Calculated properties

[HSE] Be₃ZnSe₄ in No. 215, selenium monovacancy (remark: further charges may be stable): E(+2/0) - E_VBM = 1.51 eV, E_CBM - E(+2/0) = 2.05 eV, E(0/−1) - E_VBM = 2.92 eV, E_CBM - E(0/−1) = 0.64 eV, E(−1/−2) - E_VBM = 3.23 eV, E_CBM - E(−1/−2) = 0.33 eV
[r²SCAN with HSE06 band edges] Rb2Na3ReO6 in C2/m, O vacancy, site 4i at 0.3 0 0.67, in the growth that favours it most (remark: further charges may be stable): formation energy (EF = Eg/2) = -1.30 eV
[r²SCAN] Ba2Ru3O9 in I23, (110) surface, ending in O over BaRuO4 and, on the other side, ending in O over O and Ru: surface energy averaged over both terminations = 0.94 J m⁻², average of the principal surface stresses (mean of both faces, tension positive) = 0.5 N/m
[r²SCAN] AuSn4 in I41/a, (101) surface, ending in half a plane of Sn over Sn, Sn, Sn and Au and, on the other side, ending in half a plane of Sn over Sn, Sn and Au: surface energy averaged over both terminations = 0.41 J m⁻², average of the principal surface stresses (mean of both faces, tension positive) = 1.4 N/m
[HSE] Ca2ScSbO6 in P21/c, Sc on Sb's site: E(0/−2) - E_VBM = 1.32 eV, E_CBM - E(0/−2) = 4.46 eV
[r²SCAN+rVV10 with HSE06 band edges] K3BAs2 in C2/c, interstitial As (remark: further charges may be stable): number of unpaired electrons in the 0 charge state = 1, number of unpaired electrons in the -1 charge state = 0.00
[r²SCAN with HSE06 band edges] Al₄Y₄O₁₁ in No. 1, oxygen monovacancy, at (0.22, 0.84, 0.71), Wyckoff 1a (remark: The perfect crystal gains by a distortion that a defect or a carrier set off in another calculation, so it is probably unstable at 0 K, and these numbers are for the undistorted form): ZPL (h⁺ capture at q = -1) = 2.08 eV, Franck–Condon relaxation energy on hole trapping by the -1 charge state = 0.66 eV, mean phonon energy ħω for hole capture at q = -1 = 57 meV, lower bound on the electron–phonon coupling strength (Huang–Rhys S) for hole capture at defect charge -1 = 11.6, crossing-point barrier for nonradiative multiphonon hole capture by the center in charge state -1 = 0.77 eV, luminescence band maximum for radiative capture of a hole by the defect with charge -1 = 1.43 eV
[r²SCAN+rVV10] C₄H₆CdClN₃O₃S in No. 2, (10-2) face, terminated by H (out of O₂H) over 2 O (out of O₂H) and C: theoretical electronic band gap of the surface = 3.87 eV